According to r²SCAN+D3(BJ), C34H42N6NiS4 (space group P-1) (at 1.5 GPa) (remark: without LO-TO splitting) has a highest phonon wavenumber at q = 0 (without LO–TO splitting) of 3240 1/cm. According to SevenNet-0 (machine-learned potential), B4 Rh2 Ta1 (space group Immm) (remark: doubtful: it relaxed to a cell whose proportions differ from the given one's by over 8%; without LO-TO splitting) has a highest phonon wavenumber at q = 0 (without LO–TO splitting) of 628 1/cm. At the PET-MAD-S 1.6 (machine-learned potential) level, Ag3 Ba2 In9 Sr1 (space group Fmm2) (remark: without LO-TO splitting) shows a highest phonon wavenumber at q = 0 (without LO–TO splitting) of 171 1/cm. According to SevenNet-l3i5 (machine-learned potential), Ba6 Ir1 O1 (space group P-31m) (remark: without LO-TO splitting) has a highest phonon wavenumber at q = 0 (without LO–TO splitting) of 211 1/cm. According to r²SCAN, F6 Sr1 W1 (space group Fm-3m) (remark: without LO-TO splitting) has a highest phonon wavenumber at q = 0 (without LO–TO splitting) of 650 1/cm. At the EAM (force field) level, Co1 Ni1 Pt1 Ta1 (space group F-43m) (remark: without LO-TO splitting) shows a highest phonon wavenumber at q = 0 (without LO–TO splitting) of 220 1/cm. At the GGA-PBEsol level, CuAl (space group Pm-3m) (on the lattice of NiAl) (remark: without LO-TO splitting) shows a highest phonon wavenumber at q = 0 (without LO–TO splitting) of 309 1/cm. At the MACE-MPA-0 (machine-learned potential) level, Ge1 Mn2 Se4 (space group I-42m) (remark: without LO-TO splitting) shows a highest phonon wavenumber at q = 0 (without LO–TO splitting) of 254 1/cm. According to PET-OMAD-S (machine-learned potential), Mo1 Rh8 (space group I4/mmm) (remark: without LO-TO splitting) has a highest phonon wavenumber at q = 0 (without LO–TO splitting) of 245 1/cm. According to SevenNet-0 (machine-learned potential), B2 Cu3 Y1 (space group P6/mmm) (remark: without LO-TO splitting) has a highest phonon wavenumber at q = 0 (without LO–TO splitting) of 532 1/cm. At the PET-OMat-S (machine-learned potential) level, Fe8RuNi (space group P3m1) (remark: without LO-TO splitting) shows a highest phonon wavenumber at q = 0 (without LO–TO splitting) of 293 1/cm. According to PET-OMat-S+D3(BJ) (machine-learned potential), H1 Sb1 Se2 (space group C2/m) (remark: without LO-TO splitting) has a highest phonon wavenumber at q = 0 (without LO–TO splitting) of 2224 1/cm. According to r²SCAN, HfCr3C2N2 (space group R-3m) (remark: not the ground state; doubtful; without LO-TO splitting) has a highest phonon wavenumber at q = 0 (without LO–TO splitting) of 668 1/cm. According to SevenNet-0+D3(BJ) (machine-learned potential), Br1 O6 Rh1 Sr1 (space group P312) (remark: without LO-TO splitting) has a highest phonon wavenumber at q = 0 (without LO–TO splitting) of 605 1/cm. According to GGA-PBEsol, Ag2 Se3 Si1 (space group Cmc2_1) (remark: without LO-TO splitting) has a highest phonon wavenumber at q = 0 (without LO–TO splitting) of 438 1/cm. At the PET-OMat-S (machine-learned potential) level, Co6ZrSi4 (space group P-6m2) (remark: without LO-TO splitting) shows a highest phonon wavenumber at q = 0 (without LO–TO splitting) of 445 1/cm. At the MACE-MPA-0 (machine-learned potential) level, Co4 In1 Pt1 (space group P-6m2) (remark: without LO-TO splitting) shows a highest phonon wavenumber at q = 0 (without LO–TO splitting) of 261 1/cm. At the GGA-PBEsol level, As1 Ba1 Cd1 Na1 (space group P4/nmm) (remark: without LO-TO splitting) shows a highest phonon wavenumber at q = 0 (without LO–TO splitting) of 150 1/cm. At the GGA-PBEsol level, Br2 F1 H1 Pb2 (space group P-4m2) (remark: doubtful: it relaxed to a cell whose proportions differ from the given one's by over 8%; without LO-TO splitting) shows a highest phonon wavenumber at q = 0 (without LO–TO splitting) of 690 1/cm. At the MACE-MPA-0 (machine-learned potential) level, Co2 Ge1 Sb1 Zr2 (space group I-42d) (remark: without LO-TO splitting) shows a highest phonon wavenumber at q = 0 (without LO–TO splitting) of 237 1/cm. At the MACE-MPA-0 (machine-learned potential) level, NiPt4Ag3 (space group P3m1) (remark: without LO-TO splitting) shows a highest phonon wavenumber at q = 0 (without LO–TO splitting) of 214 1/cm. At the r²SCAN+D3(BJ) level, Pb1 Te2 Zn1 (space group R3m) (under biaxial strain of -1% in the (0001) plane) (remark: without LO-TO splitting) shows a highest phonon wavenumber at q = 0 (without LO–TO splitting) of 214 1/cm. According to PET-OMAD-S (machine-learned potential), C2 Si1 Zr1 (space group P6_3mc) (remark: without LO-TO splitting) has a highest phonon wavenumber at q = 0 (without LO–TO splitting) of 815 1/cm. According to PET-OMat-S (machine-learned potential), Ag1 Co1 Cu4 Sn2 (space group Pmm2) (remark: without LO-TO splitting) has a highest phonon wavenumber at q = 0 (without LO–TO splitting) of 218 1/cm.